First-principles data

At the r²SCAN level, interstitial oxygen in amorphous gallium zinc oxide (Ga:Zn = 2:1) (charge 0, as a peroxide ion, with O bonded to Ga at 1.90 Å, Zn at 2.15 Å, Zn at 2.31 Å, and O bonded to Zn at 2.01 Å, Zn at 2.04 Å) (remark: a learned potential made the glass) shows a r(O–O) of 1.516 Å, a maximum harmonic wavenumber ν̃_max of the defect atoms, host held fixed of 815 1/cm and a ⟨q_Bader⟩ of those O atoms of -0.72 e.
At the r2SCAN+rVV10 level, a freestanding 6-cation-layer (001) slab cleaved from bulk C2/m β-Ga₂O₃ (2×1 slab with H₂O adsorbed on both sides, 1 per 37 Å² on each, indexed to a 12.2 × 3.0 × 5.8 Å cell) (remark: not checked against measurements) shows a surface stress component parallel to the 6.08 Å lattice vector (positive = tensile) of 3.45 N/m, a surface stress perpendicular to the 6.08 Å cell edge (tensile positive) of -0.98 N/m and an abs. shear surface stress (along the 6.08 Å cell axis) of 0.07 N/m.